AgHg₂InTe₄ (I-42m) | r2SCAN+rVV10 | mean phonon frequency (Ag): 80 cm-1 | mean phonon frequency (Hg): 58 cm-1 | mean phonon frequency (In): 114 cm-1 | mean phonon frequency (Te): 109 cm-1
Ca₂ZnO₃ (Cmc2₁), mobile electrons | r2SCAN + spin-orbit coupling | Seebeck coefficient at 300 K (doping 1e+18 per cm³): -383 μV/K | Seebeck coefficient at 300 K (doping 1e+19 per cm³): -194 μV/K | Seebeck coefficient at 300 K (doping 1e+20 per cm³): -59 μV/K
Sc₅ZrZn₄ (P4/mmm) | r2SCAN | resistivity rise at 300 K: 0.36 % per K | resistivity at 77 K: 10 μΩ cm | resistivity of 8nm wire along best of three axes at 300 K: 52 μΩ cm | current weighted mean free path at 300 K: 2.7 nm | Drude lifetime at 300 K: 7.3 fs | electronic thermal conductivity by Wiedemann Franz at 300 K: 13 W/(m K)
Li₆WN₄ (lithium nitridotungstate) (P4₂/nmc) | r2SCAN | band gap's slope at 300 K (by thermal expansion): -0.14 meV/K | band gap's zero point shift (by thermal expansion): -50 meV | band gap's shift at 300 K (by thermal expansion): -71 meV